Calculated properties

compound	theory	ΔZPVE on adsorption [eV]	net charge of the adsorbed species by Bader analysis [e]	Δφ on adsorption at 1.0 nm² per adsorbate [eV]	highest harmonic vibrational frequency of the adsorbate [cm-1]
AlCl3 adsorbed on Al-terminated NiAl(100)	rev-vdW-DF2	0.01	-1.40	0.68	526